DFT-r2SCAN predicts that Ba6SrZr(BO3)6 (R-3) (at 600 K) has a size of cubic forces relative to harmonic forces in per cent for classical thermal motion of 20, a 100 × τ$_{4ph}$⁻¹/τ$_{total}$⁻¹ for heat-carrying modes of 17 and a wave-like tunneling share of κ$_{L}$ in percent of 46.
DFT-r2SCAN predicts that CaZr(AsO$_{4}$)$_{2}$ (I$\bar{4}$m2, tetragonal) (for T = 600 K) has a size of cubic forces relative to harmonic forces in per cent for classical thermal motion of 20, a 100 × τ$_{4ph}$⁻¹/τ$_{total}$⁻¹ for heat-carrying modes of 12 and a wave-like tunneling share of κ$_{L}$ in percent of 14.
DFT-r2SCAN predicts that ScGaAl$_{2}$O$_{6}$ (C2/c, monoclinic) (for T = 600 K) has a size of cubic forces relative to harmonic forces in per cent for classical thermal motion of 19, a 100 × τ$_{4ph}$⁻¹/τ$_{total}$⁻¹ for heat-carrying modes of 13 and a wave-like tunneling share of κ$_{L}$ in percent of 19.
DFT-r2SCAN predicts that SrGaPO (P6$_{3}$mc, hexagonal) (for T = 600 K) has a size of cubic forces relative to harmonic forces in per cent for classical thermal motion of 27, a 100 × τ$_{4ph}$⁻¹/τ$_{total}$⁻¹ for heat-carrying modes of 16 and a wave-like tunneling share of κ$_{L}$ in percent of 2.
DFT-r2SCAN gives Ca2GaAlO5 (Ima2) (at 600 K) a size of cubic forces relative to harmonic forces in per cent for classical thermal motion of 21, a 100 × τ$_{4ph}$⁻¹/τ$_{total}$⁻¹ for heat-carrying modes of 14 and a wave-like tunneling share of κ$_{L}$ in percent of 33.
DFT-r2SCAN predicts that La$_{2}$PtO$_{4}$ (Cmce, orthorhombic) (for T = 300 K) has a size of cubic forces relative to harmonic forces in per cent for classical thermal motion of 18, a 100 × τ$_{4ph}$⁻¹/τ$_{total}$⁻¹ for heat-carrying modes of 19 and a wave-like tunneling share of κ$_{L}$ in percent of 4.
DFT-r2SCAN predicts that β-iron tetraphosphide (C2/c, monoclinic) (for T = 600 K) has a size of cubic forces relative to harmonic forces in per cent for classical thermal motion of 16, a 100 × τ$_{4ph}$⁻¹/τ$_{total}$⁻¹ for heat-carrying modes of 6 and a wave-like tunneling share of κ$_{L}$ in percent of 2.
DFT-r2SCAN predicts that Sm$_{2}$OSeF$_{2}$ (P6$_{3}$/m, hexagonal) (for T = 300 K) has a size of cubic forces relative to harmonic forces in per cent for classical thermal motion of 16, a 100 × τ$_{4ph}$⁻¹/τ$_{total}$⁻¹ for heat-carrying modes of 4 and a wave-like tunneling share of κ$_{L}$ in percent of 10.